DFT results

- Sc2Te in C2/m: r²SCAN+rVV10 formation energy from the elements -0.73 eV/atom
- CsTe$_{4}$ in P2$_{1}$/c: r²SCAN+rVV10 mass density 5.22 g cm⁻³, E$_{hull}$ (compound itself excluded from the hull) 44 meV atom⁻¹, crystal binding energy relative to isolated atoms 2.59 eV/atom
- Li$_{2}$Pd$_{5}$H$_{3}$ in I4/mmm: r²SCAN mass density 8.43 g cm⁻³, crystal binding energy relative to isolated atoms 3.27 eV/atom, DOS at the Fermi level 0.502 per eV per atom
- TaWN in P4/nmm: r²SCAN calculated band gap 0.00 eV
- TaW$_{2}$B$_{3}$ in Cmcm: r²SCAN formation energy from the elements -0.53 eV/atom
- Sr4ZrGe3O12 in Im-3m: r²SCAN volume 11.8 A^3/atom
- RbK3Li12Nb16O32 in P-3m1: HSE calculated band gap 2.36 eV
- Y$_{4}$Zr$_{3}$Ta$_{4}$C$_{8}$ in C2/m: r²SCAN volume 16.1 A^3/atom